SevenNet-l3i5 (machine-learned potential) gives Ge₂O (P3̄m1, #164) (remark: doubtful: it relaxed to a cell whose proportions differ from the given one's by over 8%) a volume of 14.4 Å³/atom.
SOGGA11 predicts that Fe₅Pb (P3̄m1, #164) has a volume of 14.3 Å³/atom.
DFT (r2SCAN) gives WPd₂In (P4/mmm, #123) a volume of 16.2 Å³/atom.
DFT (PBEsol) gives MnRuNiAl (F4̄3m, #216) (uniaxially strained by +1.5% along [001]) a volume of 12.5 Å³/atom.
r²SCAN+D3(BJ) predicts that CH₅NO₂ (Pc, #7) (at 4 GPa) has a volume of 7.2 Å³/atom.
DFT (LDA) predicts that InGaAlN₃ (P3m1, #156) (at 2.5 GPa) has a volume of 11.9 Å³/atom.
hybrid DFT (HSE06) gives ordered Rb₀.₅Cs₀.₅CdAs (P3̄m1, #164) a volume of 34.2 Å³/atom.
DFT (r2SCAN) predicts that Sc₄AsS₃ (I4/mmm, #139) has a volume of 18.4 Å³/atom.